Simulation summary

With r²SCAN, we obtain for AuZn₁₃ [C2/m] a D(EF) of 0.21 per eV per atom.

Calculations on MoRh₃V₂ [P4/mmm] with r²SCAN yield a D(EF) of 0.91 per eV per atom.

With r²SCAN, we obtain for Ca₂La₂Rh [P4/mmm] a D(EF) of 0.86 per eV per atom.

Calculations on AgMg₅ [P6̄2m] with r²SCAN yield a D(EF) of 0.26 per eV per atom.